Calculated properties

According to DFT-r2SCAN, Ca₂Ni₂In intermetallic in Immm, No. 71 has an abs(CQ) for Ni of 7.16 MHz, a maximum nickel nuclear quadrupole resonance (NQR) frequency of 3.86 MHz, an electric field gradient Vzz at In of 13.5 ×10²¹ V/m², a (Vxx − Vyy)/Vzz at the In site of 0.41, an abs(CQ) for In of 251 MHz and a maximum indium nuclear quadrupole resonance (NQR) frequency of 41.3 MHz.
According to DFT-r2SCAN, FrMgAlF₆ (francium magnesium aluminum fluoride) in Imma, No. 74 has a mh* (∥ b) of 8.9 m₀, a mh* along c of 27 m₀ and an a-axis hole mass mh,a of 43 m₀.
According to r²SCAN+rVV10, C₂H₈BiGeNS₄ in P2₁, No. 4 has a me*[100] of 0.67 m₀, a me*[010] of 1.4 m₀ and an electron effective mass perpendicular to the ab plane of 41 m₀.
According to DFT-r2SCAN, Y₂NiPdC (yttrium nickel palladium carbide) in P4/mmm, No. 123 has a formation energy per atom of -0.61 eV/atom.